Computed values

r²SCAN run on cubic Fe4Al3Si in Im-3m, no. 229, treated as non-magnetic finished: formation energy per atom = -0.2 eV/atom
r²SCAN run on BaCuInS3 in Cmcm finished: formation energy per atom = -1.2 eV/atom